Computed values

Calculations on an In atom (bonded to 6 O; 3.22 Å from the defect) at interstitial H (charge -1; as a hydroxyl; nearest metals Ga at 2.4 Å, In at 2.6 Å, In at 2.6 Å, Zn at 3.0 Å and Ga at 3.2 Å) in amorphous InGaZnO4 (cooled at 270 K/ps) with HSE06 on r²SCAN geometries (remark: such values missed their lab check, which had only other elements; a learned potential made the glass; it may ionize in a larger cell; metals trap two of the electrons, and in HSE06 such forms are almost never as stable as charge +1; includes a lasting rearrangement of the glass) yield a ¹¹⁵In C_Q of 144 MHz.